formula & symmetry & method & lowest q = 0 optical phonon frequency ν$_{opt}$ (minus sign if imaginary) [cm^-1] \\
\hline
Ag2Pb2S3 & C2/m & LC-ωPBE & -76.75 \\